Computed values

We ran CCSD(T) with measured sublimation enthalpies on the reaction Pt(CH2CHCH2)2(g) → Pt(s) + 7/4 CH2CCH2(g) + 3/4 CH4(g) and found that its ΔH(298 K) of reaction is 0.53 eV. We ran CCSD(T) with measured sublimation enthalpies and rev-vdW-DF2's formation energy of the solid on the reaction 1/2 [ScCl3]2(g) + 5/4 Si2H6(g) → ScSi(s) + 3/2 SiCl2(g) + 15/4 H2(g) and found that its ΔH(298 K) of reaction is 3.15 eV. We ran ωB97M(2) with measured sublimation enthalpies on the reaction W(C6H6)2(g) + 12/17 (CH3)3CNH2(g) → W(s) + 42/17 chd(g) + 6/17 N2(g) (chd: 1,3-cyclohexadiene) (remark: the same calculation in ωB97M-V missed its lab check) and found that its ΔH(298 K) of reaction is 0.33 eV.